Computed values

Q: What does HSEsol give for ZnAuI3 (No. 12) (remark: doubtful: the cell's symmetry or starting geometry may have kept it from a lower structure)?
A: The theoretical smallest valence-to-conduction band gap at the same k-point is 1.748 eV and the median energy of optical excitations is 6.036 eV.

Task: estimate the HSE06 result for ordered Ba0.2Ca0.8Te0.6Se0.4 (No. 8).
Answer: theoretical smallest valence-to-conduction band gap at the same k-point 2.817 eV and directional harmonic mean hole mass ⟨1/mh*⟩⁻¹ 0.394 m_e